Calculated properties

With HSE06@PBE, we obtain for WAs2O7 (P2_1/c) a calculated band gap of 4.08 eV.
Calculations on VCrB7C (Pm) (+2.25% biaxial strain in the (001) plane) with WC yield a density of states within about 0.2 eV of the Fermi level of 0.154 states/eV per atom, an energy relative to the unstrained cell of 14.53 meV/atom and a mean in-plane stress, positive in tension of 12.95 GPa.
Calculations on HfNbN2 (C2/m) (C2/m order) with DFT-PBEsol yield a volume of 11.0 Å³ per atom.
With DFT-PBEsol, we obtain for ordered GaAs0.5Sb0.5 (R3m) (on the lattice of In2AsSb) (remark: doubtful) a density of states within about 0.2 eV of the Fermi level of 0.067 states/eV per atom.